Simulation summary

## amorphous HfO2 with 6.7 OH per nm², reaction O-H* + HfCpCl3 → O-Hf(C5H5)Cl2* + HCl (HfCpCl3 = trichloro(cyclopentadienyl)hafnium), 1.19 nm² cell
optB88-vdW//r²SCAN+rVV10 results
remark: not checked against measurements; one patch of a glass that a learned potential made
reaction energy between isolated reactants and isolated products: -1.05 eV

## freestanding (10-10)-oriented film of wurtzite AlN (P63mc, 6 cation layers thick), pristine surfaces, ε_biaxial = -2%
r²SCAN+rVV10 results
remark: this method missed its lab check
cation interlayer relaxation Δd_1,2 vs. bulk (counted from the surface inward, top and bottom averaged): -2.3 %
cation interlayer relaxation Δd_2,3 vs. bulk (counted from the surface inward, top and bottom averaged): -0.4 %
cation interlayer relaxation Δd_3,4 vs. bulk (counted from the surface inward, top and bottom averaged): -0.1 %